Calculated properties

- MgMnO3 [R-3]: HSE06, on the structure from r²SCAN+U electronic contribution to the dielectric constant 4.97